Computed values

crystal	symmetry	system	theory	mean atomic volume [A^3/atom]
GaTi₃B	#221	-	HSE06	15.0
Ag2CuSiTe4	I-42m	+2% uniaxial strain along [001]	r2SCAN	28.8
ZrHf₃Ge₄Sb₄	#107	-	HISS	20.5
Te₂Se	#186	under 3 GPa	CHGNet 0.3.0+D3(BJ) (machine-learned potential)	25.6